| Formula | Symmetry | System | Theory | Result |
|---|---|---|---|---|
| Fe₃PdNi₂ | C2/m | +2% biaxial strain in the (001) plane | DFT (PBEsol) | longest Pd–neighbour distance in the first coordination sphere 2.638 Å; lattice strain Δd/d0 of the (001) planes -1.661 % |
| PtPdGe₂ | P2₁/m | +3% uniaxial strain along [010] | DFT (PBEsol) | longest Pd–neighbour distance in the first coordination sphere 2.959 Å; mean strain normal to the load axis -1.163 % |
| PdPtSn₈ | C222 | +1.5% uniaxial strain along [100] | r2SCAN meta-GGA | longest Pd–neighbour distance in the first coordination sphere 2.822 Å; mean strain normal to the load axis -0.488 % |
| PdSeS | Pca21 | +1.5% uniaxial strain along [010] | rev-vdW-DF2 | longest Pd–neighbour distance in the first coordination sphere 2.474 Å; mean strain normal to the load axis -0.241 % |
| Ag₂PdO₂ | Immm | at 2 GPa | DFT (PBE) | longest Pd–neighbour distance in the first coordination sphere 2.057 Å; volumetric change -2.459 % |
| PdNiSi2 | Pmc21 | -1% biaxial strain in the (100) plane | DFT (PBE) | longest Pd–neighbour distance in the first coordination sphere 2.802 Å; lattice strain Δd/d0 of the (100) planes 1.250 % |
| PdAsSe | Immm | at 20 GPa | PBE+D3(BJ) | longest Pd–neighbour distance in the first coordination sphere 2.731 Å; volumetric change -12.74 % |
| PtPdAu₂ | P2/m | -1.5% uniaxial strain along [100] | DFT (PBEsol) | longest Pd–neighbour distance in the first coordination sphere 2.837 Å; mean strain normal to the load axis 0.553 % |